When NdCr2B6 (neodymium chromium boride) in Immm, orthorhombic is calculated with DFT (r2SCAN), the electrons per atom (filled shells, Nd 5d) is 2.1, the band centre from the Fermi level (filled shells, Nd 5d) is -3.74 eV, the electrons per atom (filled shells, Cr 3d) is 5.0, the band centre from the Fermi level (filled shells, Cr 3d) is -2.87 eV, the electrons per atom (filled shells, B 2p) is 2.5 and the band centre from the Fermi level (filled shells, B 2p) is -4.95 eV.

When scheelite DyVO4 is calculated with DFT (r2SCAN), the electrons per atom (filled shells, Dy 5d) is 1.1, the band centre from the valence band top (filled shells, Dy 5d) is -3.07 eV, the electrons per atom (filled shells, V 3d) is 2.9, the band centre from the valence band top (filled shells, V 3d) is -3.34 eV, the electrons per atom (filled shells, O 2p) is 4.8 and the band centre from the valence band top (filled shells, O 2p) is -2.25 eV.

When Ag2Cu(NO3)4 in P-1, triclinic is calculated with DFT (r2SCAN), the electrons per atom (filled shells, Ag 4d) is 9.9, the band centre from the valence band top (filled shells, Ag 4d) is -1.33 eV, the electrons per atom (filled shells, Cu 3d) is 9.3, the band centre from the valence band top (filled shells, Cu 3d) is -2.35 eV, the electrons per atom (filled shells, N 2p) is 1.8 and the band centre from the valence band top (filled shells, N 2p) is -8.72 eV.

When Mg5Au6Ge (magnesium gold germanide) in Cmmm, orthorhombic is calculated with DFT (r2SCAN), the electrons per atom (filled shells, Au 5d) is 9.8, the band centre from the Fermi level (filled shells, Au 5d) is -5.11 eV, the electrons per atom (filled shells, Ge 4s) is 1.8, the band centre from the Fermi level (filled shells, Ge 4s) is -8.34 eV, the electrons per atom (filled shells, Ge 4p) is 3.3 and the band centre from the Fermi level (filled shells, Ge 4p) is -3.84 eV.

When Sr2HgSb2 (strontium mercury antimonide) in Cmc21, orthorhombic is calculated with r2SCAN+rVV10, the electrons per atom (filled shells, Hg 5d) is 9.9, the band centre from the valence band top (filled shells, Hg 5d) is -7.42 eV, the electrons per atom (filled shells, Sb 5s) is 1.8, the band centre from the valence band top (filled shells, Sb 5s) is -8.95 eV, the electrons per atom (filled shells, Sb 5p) is 4.7 and the band centre from the valence band top (filled shells, Sb 5p) is -1.77 eV.

We ran DFT (r2SCAN) on Y2MgRh4Sn3 in P-4m2 and found that its electrons per atom (filled shells, Y 4d) is 1.9, its band centre from the Fermi level (filled shells, Y 4d) is -2.37 eV, its electrons per atom (filled shells, Rh 4d) is 8.5, its band centre from the Fermi level (filled shells, Rh 4d) is -2.40 eV, its electrons per atom (filled shells, Sn 5s) is 1.4 and its band centre from the Fermi level (filled shells, Sn 5s) is -8.15 eV.

When SrDy2O4 (strontium dysprosium oxide) in Pnma, orthorhombic is calculated with DFT (r2SCAN), the electrons per atom (filled shells, Dy 5d) is 1.3, the band centre from the valence band top (filled shells, Dy 5d) is -2.03 eV, the electrons per atom (filled shells, O 2p) is 5.0 and the band centre from the valence band top (filled shells, O 2p) is -1.41 eV.

When AgInW2O8 (silver indium tungsten oxide) in P2/c, monoclinic is calculated with DFT (r2SCAN), the electrons per atom (filled shells, W 5d) is 3.1, the band centre from the valence band top (filled shells, W 5d) is -5.11 eV, the electrons per atom (filled shells, O 2p) is 4.8 and the band centre from the valence band top (filled shells, O 2p) is -3.58 eV.

When Mg30ZnAlO32 (magnesium zinc aluminum oxide) in P4/mmm, tetragonal is calculated with DFT (r2SCAN), the electrons per atom (filled shells, Zn 3d) is 10, the band centre from the Fermi level (filled shells, Zn 3d) is -9.55 eV, the electrons per atom (filled shells, Al 3p) is 0.7, the band centre from the Fermi level (filled shells, Al 3p) is -9.29 eV, the electrons per atom (filled shells, O 2p) is 5.5 and the band centre from the Fermi level (filled shells, O 2p) is -7.51 eV.

We ran DFT (r2SCAN) on Sc(SeO3)(OH) in P-1, triclinic and found that its electrons per atom (filled shells, Sc 3d) is 1.1, its band centre from the valence band top (filled shells, Sc 3d) is -2.93 eV, its electrons per atom (filled shells, H 1s) is 0.3, its band centre from the valence band top (filled shells, H 1s) is -5.32 eV, its electrons per atom (filled shells, Se 4p) is 2.1 and its band centre from the valence band top (filled shells, Se 4p) is -4.62 eV.

We ran r2SCAN+rVV10 on BaAgTe2 (barium silver telluride) in P4/nmm, tetragonal and found that its electrons per atom (filled shells, Ag 4d) is 9.9, its band centre from the Fermi level (filled shells, Ag 4d) is -5.54 eV, its electrons per atom (filled shells, Ba 5p) is 6.0, its band centre from the Fermi level (filled shells, Ba 5p) is -14.43 eV, its electrons per atom (filled shells, Te 5s) is 1.9 and its band centre from the Fermi level (filled shells, Te 5s) is -11.83 eV.

When Zn2(SeO3)F2 in Pnma, orthorhombic is calculated with DFT (r2SCAN), the electrons per atom (filled shells, F 2p) is 5.8 and the band centre from the valence band top (filled shells, F 2p) is -3.50 eV.